Calculated properties

## Ta₂WMoC₄ (P3m1), (112̄0) surface plane, t_film = 7.4 Å
SG4 results
work function: 4.14 eV

## HfZrBi (I4mm), (110) surface plane, t_film = 10.6 Å
HSE06 hybrid DFT results
work function: 3.79 eV

## TiMo₃ (Cmmm), (100) surface plane, t_film = 9.4 Å
BEEF-vdW results
work function: 3.96 eV

## HfZr₅N₅ (C2/m), (100) surface plane, t_film = 4.8 Å
BEEF-vdW results
work function: 3.25 eV

## Cs₂Pt₂NiSe₄ (Fmmm), (110) surface plane, t_film = 11.3 Å
r2SCAN meta-GGA results
work function: 3.95 eV

## VRh2 (Pnma), (001) surface, 15.3 Å film
r2SCAN meta-GGA results
work function: 4.36 eV

## WMoGe4 (P4/mmm), (110) surface, 9.3 Å film
r2SCAN+SOC results
work function: 4.35 eV

## Fe6AlSi5 (Immm), (001) surface, 11.7 Å film
DFT-LDA results
work function: 5.08 eV

## RhCu₄Al₅, slab cut parallel to the (110) plane, thickness ≈ 9 Å, indexed as {310} in the underlying cubic cell, Ag substituted for the outermost Cu
AM05 results
work function: 3.92 eV

## La2CuZnSi2 (P-6m2), (11-20) surface, 4.2 Å film
AM05 results
work function: 2.70 eV

## HfPd₄Au₄ (I4/mmm), (001) surface plane, t_film = 3.9 Å
r2SCAN meta-GGA results
work function: 4.90 eV

## Nb₂Ru, slab cut parallel to the (001) plane, thickness ≈ 10 Å, Al substituted for the outermost Nb
DFT-LDA results
work function: 3.37 eV

## IrRh₃ (Pmmm), (110) surface plane, t_film = 4.4 Å
GGA-PBEsol results
work function: 5.39 eV

## VW, slab cut parallel to the (001) plane, slab thickness ca. 9 Å, Miller indices {110} referred to the underlying cubic lattice
GGA-PBEsol results
work function: 4.86 eV

## Ag₇Cu₃ (Amm2), (010) surface plane, t_film = 7.9 Å
BEEF-vdW results
work function: 4.45 eV

## Zr₄N, slab cut parallel to the (110) plane, around 11 Å in thickness
HSEsol results
remark: doubtful: this k-mesh is coarse for a metal
work function: 3.05 eV